Calculated properties

Compound  Symmetry  Functional  Result
tetragonal Fe1 Mn1 Ti1 V1  No. 99  r2SCAN meta-GGA  unscreened plasma energy of free electrons 4.84 eV; least unscreened plasma energy over polarisations 4.66 eV; lowest plasmon 15.67 eV; sunlight absorbed by an opaque piece 43 %; daylight through a 10 nm film 23 %; width of hyperbolic range 0.00 eV
rhombohedral Mg4 Mn1 N8 Nb3  No. 166  r2SCAN meta-GGA  unscreened plasma energy of free electrons 3.68 eV; least unscreened plasma energy over polarisations 2.59 eV; lowest plasmon 1.54 eV; width of clear window above plasmon 0.00 eV; sunlight absorbed by an opaque piece 63 %; daylight through a 10 nm film 66 %
LaPt2B2C  I4/mmm  r2SCAN meta-GGA  unscreened plasma energy of free electrons 4.87 eV; least unscreened plasma energy over polarisations 4.67 eV; lowest plasmon 10.32 eV; sunlight absorbed by an opaque piece 50 %; daylight through a 10 nm film 33 %; width of hyperbolic range 0.00 eV
orthorhombic Bi1 In2  No. 69  r²SCAN+rVV10  unscreened plasma energy of free electrons 8.27 eV; least unscreened plasma energy over polarisations 7.35 eV; lowest plasmon 11.43 eV; plasmonic quality −ε1/ε2 at 633 nm 0.86; sunlight absorbed by an opaque piece 19 %; daylight through a 10 nm film 9 %
orthorhombic Au5 Pd6 Ta1  No. 65  r2SCAN meta-GGA  unscreened plasma energy of free electrons 4.22 eV; least unscreened plasma energy over polarisations 3.89 eV; lowest plasmon 22.60 eV; plasmonic quality −ε1/ε2 at 633 nm 0.06; sunlight absorbed by an opaque piece 37 %; daylight through a 10 nm film 15 %
NiIrSn4  P4/mmm  r2SCAN meta-GGA  unscreened plasma energy of free electrons 5.06 eV; least unscreened plasma energy over polarisations 4.66 eV; lowest plasmon 15.68 eV; sunlight absorbed by an opaque piece 42 %; daylight through a 10 nm film 21 %; width of hyperbolic range 0.00 eV
monoclinic Nb4 Pt3 Rh1  No. 12  r2SCAN meta-GGA  unscreened plasma energy of free electrons 6.55 eV; least unscreened plasma energy over polarisations 6.07 eV; lowest plasmon 13.35 eV; plasmonic quality −ε1/ε2 at 633 nm 0.18; sunlight absorbed by an opaque piece 35 %; daylight through a 10 nm film 14 %
La5Ru2Ge  I4/mcm  r2SCAN meta-GGA  unscreened plasma energy of free electrons 2.34 eV; least unscreened plasma energy over polarisations 2.22 eV; lowest plasmon 11.30 eV; sunlight absorbed by an opaque piece 40 %; daylight through a 10 nm film 17 %; width of hyperbolic range 0.00 eV